Computed values

Ge4Si (C2/m)
functional: GFN1-xTB (tight binding)
average volume per atom: 23.9 Å^3/atom

B2NP (P-4m2, No. 115), -1% strain applied along the [001] axis
functional: r2SCAN
average volume per atom: 8.7 Å^3/atom

ordered Ge0.5Si0.5O2 (Cc, No. 9)
functional: PBEsol
average volume per atom: 15.6 Å^3/atom

Nb-Ru compound Nb4Ru (R-3m, No. 166)
functional: PET-OMat-S (machine-learned potential)
average volume per atom: 17.3 Å^3/atom